Computed values

Within HSE, a defect pair of the aluminum vacancy and gallium substituting for aluminum in AlN (charge -1, spin 1, about C1 symmetry, nucleus: Al with 4 N at 1.86 to 1.89 Å, 3.8 Å from the atom with the most spin, mean of 2 alike) is found to have a quadrupole coupling eQVzz/h of ²⁷Al of 3.01 MHz, a field-gradient asymmetry η of 0.78, a net spin on the atom (in its Voronoi cell) of 0.001 electrons, a net s spin on the atom (in its PAW sphere) of -0.003 electrons, a net p spin on the atom (in its PAW sphere) of -0.005 electrons and a net d spin on the atom (in its PAW sphere) of 0.004 electrons.
Within PBEsol on HSE06 geometries, a defect pair of nitrogen substituting for oxygen and hafnium substituting for aluminum in θ-Al2O3 (charge -1, spin 1/2, on the Al site with 6 O at a mean 1.93 Å and the O site with 4 Al at a mean 1.93 Å, about Cs symmetry, nucleus: Al with 6 O at 1.80 to 1.97 Å, 3.06 Å from the atom with the most spin, mean of 2 alike) is found to have a quadrupole coupling eQVzz/h of ²⁷Al of -4.48 MHz and a net spin on the atom (in its Voronoi cell) of 0.011 electrons.